DFT results

- ordered Cd₀.₈Zn₀.₂S₀.₂Te₀.₈(112̄0) surface [R3m], 6.6 Å film: LDA (remark: doubtful: it includes the strain energy of another functional's geometry) E_surf 0.42 J/m^2